Calculated properties

formula; system; theory; remark; result
an O vacancy near the interface of orthorhombic Hf0.5Zr0.5O2(100) on amorphous SiO2; 5.0 Å into the amorphous SiO2 from interface 1, total charge 0, reaction: Si-Si + H2 → Si-H + H-Si; r2SCAN+rVV10; "one path at one site in one model; may include a change elsewhere in the stack; not checked against measurements"; "energy of the initial state with respect to the neutral site plus free H2 -0.10 eV; apparent activation energy relative to the separated neutral site and gas-phase H2 1.89 eV; final-state energy relative to the isolated neutral site and gas-phase H2 -0.96 eV"
a regular B-N bond near the interface of h-BN on monolayer WSe2; 1.9 Å into the h-BN from interface 1, total charge 0, reaction: among the atoms of B-N + H2, a step that breaks H-H and forms B-H and N-H; HISS; "one path at one site in one model; may include a change elsewhere in the stack; not checked against measurements"; "energy of the initial state with respect to the neutral site plus free H2 1.42 eV; final-state energy relative to the isolated neutral site and gas-phase H2 2.73 eV"
vacant O site near the interface of SiO2 on the (001) surface of Si0.75Ge0.25 strained to Si; 0.9 Å into the Si0.75Ge0.25 from interface 1, total charge 0, reaction: Si-Si + H2 → Si-H + H-Si; HISS; "one path at one site in one model; the reactants have a lower arrangement; not checked against measurements"; energy of the initial state with respect to the neutral site plus free H2 0.13 eV
regular Hf-O bond near the interface of amorphous HfO2 on monolayer WS2; 2.2 Å into the amorphous HfO2 from interface 1, total charge 0, reaction: Hf-O + H2 → Hf-H + H-O; r2SCAN+rVV10; "one path at one site in one model; not checked against measurements"; "energy of the initial state with respect to the neutral site plus free H2 0.38 eV; apparent activation energy relative to the separated neutral site and gas-phase H2 0.99 eV; final-state energy relative to the isolated neutral site and gas-phase H2 0.83 eV"
a regular Hf-O bond near the interface of amorphous HfO2 on amorphous InGa3Zn2O8; 1.7 Å into the amorphous HfO2 from interface 1, total charge 0, reaction: Hf-O + H2 → Hf-H + H-O; RPBE; "one path at one site in one model; not checked against measurements"; "energy of the initial state with respect to the neutral site plus free H2 0.86 eV; apparent activation energy relative to the separated neutral site and gas-phase H2 2.14 eV; final-state energy relative to the isolated neutral site and gas-phase H2 1.47 eV"
regular Zn-O bond near the a-HfO2/a-InGaZn4O7 interface; 1.9 Å into the amorphous InGaZn4O7 from interface 2, total charge 0, reaction: Zn-O + H2 → Zn-H + H-O; RPBE; "one path at one site in one model; may include a change elsewhere in the stack; not checked against measurements"; "energy of the initial state with respect to the neutral site plus free H2 0.57 eV; apparent activation energy relative to the separated neutral site and gas-phase H2 1.36 eV; final-state energy relative to the isolated neutral site and gas-phase H2 1.10 eV"
an O vacancy near the interface of amorphous HfO2 on amorphous SiO2; 0.3 Å into the amorphous HfO2 from interface 1, total charge 0, reaction: the O vacancy + H2 → 2 H on its cations; HSE06; "one path at one site in one model; the H2 is bound to the site; the reactants have a lower arrangement; not checked against measurements"; energy of the initial state with respect to the neutral site plus free H2 0.64 eV
regular Si-O bond near the interface of nitrided SiO2 on 4H-SiC(11-20); 0.7 Å into the amorphous SiO2 from interface 1, total charge 0, reaction: Si-O + H2 → Si-H + H-O; HSE06; "one path at one site in one model; not checked against measurements"; "energy of the initial state with respect to the neutral site plus free H2 0.30 eV; apparent activation energy relative to the separated neutral site and gas-phase H2 2.71 eV; final-state energy relative to the isolated neutral site and gas-phase H2 2.11 eV"
O vacancy near the interface of a HfO2 and SiO2 bilayer on Si(110), HfO2 outermost; 1.2 Å into the amorphous SiO2 from interface 1, the upper (110) face of Si against SiO2, total charge 0, reaction: Si-Si + H2 → Si-H + H-Si; r2SCAN+rVV10; "one path at one site in one model; not checked against measurements"; "energy of the initial state with respect to the neutral site plus free H2 0.38 eV; apparent activation energy relative to the separated neutral site and gas-phase H2 1.72 eV; final-state energy relative to the isolated neutral site and gas-phase H2 -0.83 eV"
a-HfO2/a-Al2O3 interface with a nearby oxygen vacancy; 5.0 Å into the amorphous Al2O3 from interface 1, total charge 0, reaction: the O vacancy + H2 → 2 H on its cations; r2SCAN+rVV10; "one path at one site in one model; may include a change elsewhere in the stack; not checked against measurements"; "energy of the initial state with respect to the neutral site plus free H2 2.64 eV; apparent activation energy relative to the separated neutral site and gas-phase H2 3.17 eV; final-state energy relative to the isolated neutral site and gas-phase H2 -0.47 eV"
a-SiO2/a-InGaZnO4 interface with a nearby oxygen vacancy; 0.1 Å into the amorphous SiO2 from interface 2, total charge 0, reaction: the O vacancy + H2 → 2 H on its cations; r2SCAN+rVV10; "one path at one site in one model; not checked against measurements"; "energy of the initial state with respect to the neutral site plus free H2 0.35 eV; apparent activation energy relative to the separated neutral site and gas-phase H2 1.72 eV; final-state energy relative to the isolated neutral site and gas-phase H2 -0.54 eV"
V_O near the interface of an amorphous Al2O3 layer on bixbyite In2O3(001); 0.1 Å into the bixbyite In2O3 from interface 2, total charge 0, reaction: the O vacancy + H2 → 2 H on its cations; HSE06; "one path at one site in one model; may include a change elsewhere in the stack; not checked against measurements"; "energy of the initial state with respect to the neutral site plus free H2 0.98 eV; final-state energy relative to the isolated neutral site and gas-phase H2 0.42 eV"